Computed values

- cubic Sc2O3 [Ia-3], Gd on Sc's site, on the 24d site with 6 O neighbours at a mean 2.12 Å: DD-RSH-CAM Gd–O nearest-neighbour bond length for charge 0 2.21 angstrom, Δr(Gd) from the lattice site, q = 0 0.04 angstrom